Simulation summary

[r2SCAN] Zn3Cd2S2Se3 [No. 44], gallium substitutional on zinc (next to 2 S and 2 Se), site fraction 1/9: unit-cell edge length a = 4.080 Å, lattice parameter b = 4.054 Å, lattice constant c = 29.00 Å, average distance from the dopant site to its 4 nearest neighbors = 2.517 Å, volume change per atom = 1.405 %
[HSE06] low-pressure magnesium boronitride, manganese substitutional on boron, site fraction 1/6: unit-cell edge length a = 3.536 Å, lattice constant c = 16.28 Å, average distance from the dopant site to its 2 nearest neighbors = 1.790 Å, volume change per atom = 1.348 %